crystal; case; theory; remark; result
the reaction SiClCH3* → SiCH3* + Cl* on Co/Si-terminated CoSi(100); -; harmonic transition-state theory on rev-vdW-DF2; this method missed its lab check on barriers; "log10 of the forward rate constant in s⁻¹ at 200 °C 11.2; log10 of the forward rate constant in s⁻¹ at 300 °C 11.4; log10 of the forward rate constant in s⁻¹ at 400 °C 11.6; lg(k_rev/s⁻¹) at 300 °C, site-normalised, unit coverages 12.2"
amorphous InGaZnO_x (In/Ga/Zn molar ratio 1/3/6); "hydroxyl's H at interstitial H (charge -1; with two electrons trapped on metals)"; LAK on r2SCAN geometries; "such values missed their lab check, which had only other elements; a learned potential made the glass; some sites may ionize in a larger cell; some sites include a lasting rearrangement of the glass; most sites are probably less stable than at charge +1"; "average absolute value of C_Q(²H) across 16 sites 0.246 MHz; ²H C_Q magnitude (min. of 16 sites) 0.182 MHz; ²H C_Q magnitude (max. of 16 sites) 0.303 MHz; 1σ width of the distribution of ²H quadrupolar coupling (C_Q) magnitudes over 16 sites 0.037 MHz; avg. absolute ²H QCC (C_Q, 6 sites, attached O bonded to 1 Ga + 2 Zn) 0.238 MHz; size of the quadrupole coupling C_Q of ²H (mean over the 3 sites where its O is bonded to 2 Zn) 0.246 MHz"
amorphous SiO₂ with 4.1 × 10¹⁴ F atoms/cm²; reaction Mo(CO)6 → Mo(CO)5* + CO, 1.45 nm² cell; ωB97M-V//r2SCAN+rVV10; "r2SCAN+rVV10 missed its lab check on barriers; one patch of a glass that a learned potential made; the saddle may be that of another motion; the slab has a lower form"; "activation barrier from the adsorbed state 1.47 eV; transition-state energy relative to the separated reactants 0.79 eV"
a-Al₂O₃-coated a-InGaZnO₄; "Zn atom (bonded to 4 O at 1.91 to 2.10 Å; 1.8 Å into the amorphous InGaZnO4 from the interface) in a stack"; HSE06 ΔSCF; "atoms' shifts narrowly missed their lab check; one small model of the interface"; ΔBE(Zn 2p) vs. the amorphous InGaZnO₄ interior mean 0.26 eV
the reactant complex of the gas-phase protolysis WOCl4 + (CH3)2NNH2 → WO(CH3N(CH3)NH)Cl3 + HCl; singlet; PBE0-D3(BJ)//ωB97X-D3(BJ); not checked against measurements; enthalpy relative to the separated reactants at 298 K -89.1 kJ mol⁻¹
the reaction Sc(CH3CH(CH2)CH3)Cp2* → ScCp2* + CH3CH(CH2)CH3* on Al/Sc-terminated Al3Sc(111); -; optB88-vdW//rev-vdW-DF2; "this method puts whole depositions too far uphill; a pose with a barely broken bond is lower"; energy change of the surface reaction, each species adsorbed on its own -0.55 eV
bcc Mo Σ5 (210)[001] symmetrical tilt grain boundary containing Ru; substituting for Mo, 1.13 solute atoms per nm²; LAK + Landauer transport; "the same calculation in r2SCAN missed its lab check on pure metals' clean boundaries; may not be converged"; "excess specific resistance relative to the clean boundary -0.012 fΩ m²; RA 0.980 fΩ m²; electron reflection coefficient R (mean) 53.3 %; area-normalised Landauer conductance, G/A 0.5444 ×10¹⁵ S/m²"
monoclinic HfO₂; Co in an interstitial position (Coᵢ), charge +1, spin 1, about Ci symmetry, nucleus: O with 4 Hf at 2.16 to 2.26 Å, 3.1 Å from the atom with the most spin, mean of 2 alike; hybrid DFT (HSE06); -; "Fermi contact hyperfine coupling a_iso of ¹⁷O 0.59 MHz; b(¹⁷O) in A∥ = a + 2b -0.28 MHz; C_Q(¹⁷O) -0.59 MHz; electric field gradient asymmetry parameter 0.78; net unpaired spin inside the atomic Voronoi polyhedron -0.003 electrons; site-projected net spin of p character (PAW sphere) -0.001 electrons"